Compound & Space group & Case & Theory & Remark & Result \\
\hline
MgHf$_{2}$B$_{6}$ & P6/mmm, no. 191 & - & HLE17 & - & density of states within about 0.2 eV of the Fermi level 0.165 states/eV per atom \\
Fe$_{2}$PtPd$_{3}$Rh$_{2}$ & Pmmm, no. 47 & - & r²SCAN & - & density of states within about 0.2 eV of the Fermi level 0.621 states/eV per atom; spin polarisation near the Fermi level 7.06 %; largest spin moment on one atom 3.421 μB \\
Hf2SnSSe5 & P3m1 & -2% biaxial strain in the (0001) plane & r²SCAN+D3(BJ) & - & mean electron effective mass 0.40 m_e \\
Ba$_{2}$GaNbO$_{6}$ & P4/mmm, no. 123 & -2.4% uniaxial strain along [100], other dimensions held & PBEsol & without LO-TO splitting & highest zone-center phonon frequency 695 cm-1 \\